LDA gives a neutral Sn monovacancy in SnScO2 (space group R-3m) (28-atom supercell, referenced to the pure elements) (remark: doubtful: it includes the strain energy of another functional's geometry) a ΔE_f of 1.4 eV.
rev-vdW-DF2 gives a neutral Ge vacancy (next to 4 Sn) in Sn2SiGe3 (space group I-4m2) (30-atom cell, from the pure elements) (remark: doubtful: it includes the strain energy of another functional's geometry) a ΔE_f of 0.6 eV.